Calculated properties

tetragonal Sc₂NiIr₃Si₄ (P4̄m2) / r²SCAN / electrons per atom (filled shells, Si 3p) 2.9 / band centre from the Fermi level (filled shells, Si 3p) -4.43 eV
triclinic C₁₆H₂₀N₁₀O₈Zn (P1̄) / r²SCAN+rVV10 / electrons per atom (filled shells, N 2p) 3.3 / band centre from the valence band top (filled shells, N 2p) -4.46 eV / electrons per atom (filled shells, H 1s) 0.6 / band centre from the valence band top (filled shells, H 1s) -5.89 eV
orthorhombic Ru₄Al₃P (Pmmm) / r²SCAN / electrons per atom (filled shells, Ru 4d) 7.6 / band centre from the Fermi level (filled shells, Ru 4d) -2.48 eV / electrons per atom (filled shells, Al 3p) 2.0 / band centre from the Fermi level (filled shells, Al 3p) -4.04 eV / electrons per atom (filled shells, P 3p) 3.2 / band centre from the Fermi level (filled shells, P 3p) -5.59 eV
orthorhombic CeOs₂B₂ (Fddd) / r²SCAN / electrons per atom (filled shells, Ce 5d) 2.1 / band centre from the Fermi level (filled shells, Ce 5d) -2.97 eV / electrons per atom (filled shells, Ce 4f) 1.1 / band centre from the Fermi level (filled shells, Ce 4f) -0.69 eV / electrons per atom (filled shells, Os 5d) 6.9 / band centre from the Fermi level (filled shells, Os 5d) -3.13 eV
monoclinic Cu₂(AsO₄)Cl (P2₁/m) / r²SCAN+U / electrons per atom (filled shells, O 2p) 5.0 / band centre from the valence band top (filled shells, O 2p) -2.84 eV / electrons per atom (filled shells, Cl 3p) 5.5 / band centre from the valence band top (filled shells, Cl 3p) -2.39 eV
monoclinic Al(SO₄)F (C2/c) / r²SCAN / electrons per atom (filled shells, F 2p) 5.7 / band centre from the valence band top (filled shells, F 2p) -3.99 eV
tetragonal Zr₂Ni₂InSb (I4̄2d) / r²SCAN / electrons per atom (filled shells, Zr 4d) 3.1 / band centre from the valence band top (filled shells, Zr 4d) -1.89 eV / electrons per atom (filled shells, Ni 3d) 8.8 / band centre from the valence band top (filled shells, Ni 3d) -1.93 eV / electrons per atom (filled shells, In 5s) 1.2 / band centre from the valence band top (filled shells, In 5s) -5.75 eV
tetragonal SrSnSe₂ (P4/mmm) / r²SCAN+rVV10 / electrons per atom (filled shells, Sn 5s) 1.9 / band centre from the valence band top (filled shells, Sn 5s) -6.47 eV / electrons per atom (filled shells, Sn 5p) 1.8 / electrons per atom (filled shells, Se 4p) 5.0 / band centre from the valence band top (filled shells, Se 4p) -3.03 eV
orthorhombic Pb₅Zr₂Ti₃O₁₅ (Pmm2) / r²SCAN / electrons per atom (filled shells, Pb 6s) 1.8 / band centre from the valence band top (filled shells, Pb 6s) -5.67 eV / electrons per atom (filled shells, Pb 6p) 0.9 / band centre from the valence band top (filled shells, Pb 6p) -3.36 eV / electrons per atom (filled shells, Zr 4d) 1.8 / band centre from the valence band top (filled shells, Zr 4d) -3.55 eV
cubic ordered RuGa₀.₅Al₀.₅ (Fm3̄m) / r²SCAN / electrons per atom (filled shells, Ru 4d) 7.5 / band centre from the Fermi level (filled shells, Ru 4d) -2.10 eV / electrons per atom (filled shells, Ga 4s) 0.9 / band centre from the Fermi level (filled shells, Ga 4s) -7.55 eV / electrons per atom (filled shells, Ga 4p) 2.1 / band centre from the Fermi level (filled shells, Ga 4p) -3.91 eV
orthorhombic Sr₃Si₅ (Fdd2) / r²SCAN / electrons per atom (filled shells, Si 3p) 3.3 / band centre from the Fermi level (filled shells, Si 3p) -2.62 eV
hexagonal Hf₃Ti₃Sn (P6₃/m) / r²SCAN / electrons per atom (filled shells, Hf 5d) 3.1 / band centre from the Fermi level (filled shells, Hf 5d) -1.53 eV / electrons per atom (filled shells, Ti 3d) 2.9 / band centre from the Fermi level (filled shells, Ti 3d) -1.11 eV / electrons per atom (filled shells, Sn 5s) 1.3 / band centre from the Fermi level (filled shells, Sn 5s) -8.32 eV
monoclinic Sr₂HgBiP (P2₁/m) / r²SCAN+rVV10 / electrons per atom (filled shells, Hg 5d) 9.9 / band centre from the Fermi level (filled shells, Hg 5d) -8.02 eV / electrons per atom (filled shells, Bi 6s) 1.9 / band centre from the Fermi level (filled shells, Bi 6s) -11.16 eV / electrons per atom (filled shells, Bi 6p) 4.6 / band centre from the Fermi level (filled shells, Bi 6p) -2.23 eV
monoclinic Au₃In₂Ga₂ (C2/m) / r²SCAN / electrons per atom (filled shells, Au 5d) 9.6 / band centre from the Fermi level (filled shells, Au 5d) -5.23 eV / electrons per atom (filled shells, In 5s) 1.4 / band centre from the Fermi level (filled shells, In 5s) -5.25 eV / electrons per atom (filled shells, In 5p) 1.9 / band centre from the Fermi level (filled shells, In 5p) -3.86 eV
FeCo5Ge3 (P63/mcm) / r²SCAN / electrons per atom (filled shells, Fe 3d) 6.7 / band centre from the Fermi level (filled shells, Fe 3d) -3.13 eV / electrons per atom (filled shells, Co 3d) 8.0 / band centre from the Fermi level (filled shells, Co 3d) -2.13 eV / electrons per atom (filled shells, Ge 4s) 1.4 / band centre from the Fermi level (filled shells, Ge 4s) -10.04 eV
Co2NiGa2 (Cmcm) / r²SCAN / electrons per atom (filled shells, Ga 4p) 2.5 / band centre from the Fermi level (filled shells, Ga 4p) -4.56 eV
Rb2Mo3As3 (P-6m2) / r²SCAN+rVV10 / electrons per atom (filled shells, As 4p) 3.9 / band centre from the Fermi level (filled shells, As 4p) -2.46 eV
orthorhombic BaBeBr₄ (Pnna) / r²SCAN+rVV10 / electrons per atom (filled shells, Ba 5p) 6.0 / band centre from the valence band top (filled shells, Ba 5p) -11.38 eV / electrons per atom (filled shells, Br 4p) 5.5 / band centre from the valence band top (filled shells, Br 4p) -1.46 eV
orthorhombic Y₂CoGe₃ (Pmm2) / r²SCAN / electrons per atom (filled shells, Ge 4p) 3.0 / band centre from the Fermi level (filled shells, Ge 4p) -3.37 eV
monoclinic La₃Pt₈Ge₃ (C2/m) / r²SCAN / electrons per atom (filled shells, Ge 4s) 1.4 / band centre from the Fermi level (filled shells, Ge 4s) -9.42 eV / electrons per atom (filled shells, Ge 4p) 2.8 / band centre from the Fermi level (filled shells, Ge 4p) -4.19 eV
Sm4Co3Ga16 (P4/mmm) / r²SCAN / electrons per atom (filled shells, Sm 5d) 2.5 / band centre from the Fermi level (filled shells, Sm 5d) -2.83 eV / electrons per atom (filled shells, Co 3d) 8.0 / band centre from the Fermi level (filled shells, Co 3d) -1.65 eV / electrons per atom (filled shells, Ga 4s) 1.1 / band centre from the Fermi level (filled shells, Ga 4s) -6.42 eV
RbAgFe2Br8 (P-3) / r²SCAN+U+rVV10 / electrons per atom (filled shells, Br 4p) 5.5 / band centre from the valence band top (filled shells, Br 4p) -2.03 eV
rhombohedral Ga₂PbAt₆ (R3) / r²SCAN+rVV10 / electrons per atom (filled shells, Ga 4s) 1.2 / band centre from the valence band top (filled shells, Ga 4s) -6.18 eV / electrons per atom (filled shells, Ga 4p) 1.8 / band centre from the valence band top (filled shells, Ga 4p) -4.05 eV / electrons per atom (filled shells, Pb 6s) 2.0 / band centre from the valence band top (filled shells, Pb 6s) -7.67 eV
tetragonal Nb₂PtAl (P4/mmm) / r²SCAN / electrons per atom (filled shells, Nb 4d) 4.3 / band centre from the Fermi level (filled shells, Nb 4d) -2.32 eV / electrons per atom (filled shells, Pt 5d) 8.9 / band centre from the Fermi level (filled shells, Pt 5d) -3.96 eV / electrons per atom (filled shells, Al 3p) 2.3 / band centre from the Fermi level (filled shells, Al 3p) -3.29 eV
orthorhombic BaLa₂MnN₄ (Cmcm) / r²SCAN / electrons per atom (filled shells, Ba 5p) 5.9 / band centre from the Fermi level (filled shells, Ba 5p) -13.59 eV / electrons per atom (filled shells, La 5d) 1.5 / band centre from the Fermi level (filled shells, La 5d) -2.82 eV / electrons per atom (filled shells, La 4f) 0.2 / band centre from the Fermi level (filled shells, La 4f) -2.13 eV
tetragonal Sc₂HfZnN (P4/mmm) / r²SCAN / electrons per atom (filled shells, Sc 3d) 1.9 / band centre from the Fermi level (filled shells, Sc 3d) -2.02 eV / electrons per atom (filled shells, Hf 5d) 3.1 / band centre from the Fermi level (filled shells, Hf 5d) -2.17 eV / electrons per atom (filled shells, Zn 3d) 9.9 / band centre from the Fermi level (filled shells, Zn 3d) -6.87 eV
monoclinic Na₅GaGe₂ (P2₁/m) / r²SCAN / electrons per atom (filled shells, Ga 4s) 1.2 / band centre from the valence band top (filled shells, Ga 4s) -6.52 eV / electrons per atom (filled shells, Ga 4p) 2.3 / band centre from the valence band top (filled shells, Ga 4p) -2.74 eV / electrons per atom (filled shells, Ge 4s) 1.5 / band centre from the valence band top (filled shells, Ge 4s) -7.59 eV
orthorhombic Pt₂ZnAl₃ (Pmc2₁) / r²SCAN / electrons per atom (filled shells, Pt 5d) 9.1 / band centre from the Fermi level (filled shells, Pt 5d) -4.47 eV / electrons per atom (filled shells, Zn 3d) 10 / band centre from the Fermi level (filled shells, Zn 3d) -7.78 eV / electrons per atom (filled shells, Al 3p) 2.3 / band centre from the Fermi level (filled shells, Al 3p) -4.60 eV
CaAg4In6 (I-42m) / r²SCAN / electrons per atom (filled shells, Ag 4d) 9.7 / band centre from the Fermi level (filled shells, Ag 4d) -5.75 eV / electrons per atom (filled shells, In 5s) 1.4 / band centre from the Fermi level (filled shells, In 5s) -5.51 eV / electrons per atom (filled shells, In 5p) 2.2 / band centre from the Fermi level (filled shells, In 5p) -2.94 eV
rhombohedral SrPdAgZn (R3m) / r²SCAN / electrons per atom (filled shells, Pd 4d) 9.7 / band centre from the Fermi level (filled shells, Pd 4d) -2.80 eV / electrons per atom (filled shells, Ag 4d) 9.9 / band centre from the Fermi level (filled shells, Ag 4d) -5.18 eV / electrons per atom (filled shells, Zn 3d) 10 / band centre from the Fermi level (filled shells, Zn 3d) -7.37 eV
cubic ZrNi₄Sn (F4̄3m) / r²SCAN / electrons per atom (filled shells, Sn 5p) 3.1 / band centre from the Fermi level (filled shells, Sn 5p) -4.17 eV
monoclinic Bi₃TiSbO₉ (P2₁) / r²SCAN / electrons per atom (filled shells, Sb 5s) 0.7 / band centre from the valence band top (filled shells, Sb 5s) -7.90 eV / electrons per atom (filled shells, Sb 5p) 1.0 / band centre from the valence band top (filled shells, Sb 5p) -4.74 eV / electrons per atom (filled shells, O 2p) 5.0 / band centre from the valence band top (filled shells, O 2p) -2.38 eV